Crystal	System	Functional	Remark	Peak total electron-impact ionization cross section [Å²]	Electron energy at the peak of the ionization cross section [eV]
gaseous WCl2	name: tungsten dichloride	binary-encounter-Bethe (BEB) theory on Hartree-Fock orbitals with an ωB97M-V threshold	not checked against measurements; Hartree-Fock's electronic state may differ from DFT's; a ground state's spin is unsure	11.3	68
gaseous InMe2(SiCl3)	name: dimethyl(trichlorosilyl)indium	binary-encounter-Bethe (BEB) theory on Hartree-Fock orbitals with an ωB97M-V threshold	not checked against measurements	21.5	72
gaseous RuCpEt(CO)	name: carbonyl(cyclopentadienyl)(ethyl)ruthenium	binary-encounter-Bethe (BEB) theory on Hartree-Fock orbitals with an ωB97M-V threshold	not checked against measurements; Hartree-Fock's electronic state may differ from DFT's	24.0	78
gaseous SiF2Br2	name: dibromodifluorosilane	binary-encounter-Bethe (BEB) theory on Hartree-Fock orbitals with an ωB97M-V threshold	not checked against measurements	10.9	78
gaseous La(SH)2	name: bis(sulfanyl)lanthanum	binary-encounter-Bethe (BEB) theory on Hartree-Fock orbitals with an ωB97M-V threshold	not checked against measurements; Hartree-Fock's electronic state may differ from DFT's	15.2	54
gaseous NbFCl3	name: trichlorofluoroniobium	binary-encounter-Bethe (BEB) theory on Hartree-Fock orbitals with an ωB97M-V threshold	not checked against measurements; Hartree-Fock's electronic state may differ from DFT's	13.3	78
gaseous AlMe2(GeH3)	name: (germyl)dimethylaluminium	binary-encounter-Bethe (BEB) theory on Hartree-Fock orbitals with an ωB97M-V threshold	not checked against measurements	14.0	62
gaseous LaCl2(NHMe)	name: dichloro(methylamido)lanthanum	binary-encounter-Bethe (BEB) theory on Hartree-Fock orbitals with an ωB97M-V threshold	not checked against measurements; Hartree-Fock's electronic state may differ from DFT's	16.6	71